First-principles data

compound  system  theory  C_Q(⁶⁹Ga) [MHz]  spin-up minus spin-down electron count in the atom's Voronoi cell [electrons]
wurtzite gallium nitride  N_{i} defect, charge 0, spin 1/2, about Cs symmetry, nucleus: Ga with 4 N at 1.89 to 1.94 Å, 2.63 Å from the atom with the most spin, mean of 2 alike  PBEsol on HSE06 geometries  24.6  0.034